ZnFe2(SO4)4·14H2O (P-1): calculated and measured properties

Density
- calculated, r2SCAN+U+rVV10: 2.32 g/cm³
- measured: 2.201 g/cm³ (lishizhenite, from unit cell)